formula  case  theory  remark  result
bare TiN(100)  reaction [C2H6N]* + Ru(C6H6)(chd) → [C2H6N]Ru(C6H6)* + chd (Ru(C6H6)(chd) = (benzene)(1,3-cyclohexadiene)ruthenium) at a full inhibitor layer of bis(dimethylamino)dimethylsilane (bound by SiMe2(NMe2)2 → SiC4H12N* + C2H6N*; 1.1 per nm²), 1.78 nm² cell, gas at 10 Pa  transition-state theory on optB88-vdW//r2SCAN+rVV10  not checked against measurements; a spectator ligand has slipped on or left its metal; from a constrained structure, not a true saddle; its electronic state is in doubt; the true top may be higher; with estimated vibrations  log10(net TOF / s⁻¹) at 150 °C, without competing reactions -21.9; log10(net TOF / s⁻¹) at 250 °C, without competing reactions -17.9; log10(net TOF / s⁻¹) at 350 °C, without competing reactions -15.2
SiF* + * → F* + Si* on Mo(110), with * a surface site  -  RPBE//rev-vdW-DF2  -  ETS − EIS, with the adsorbed reactant as initial state 1.19 eV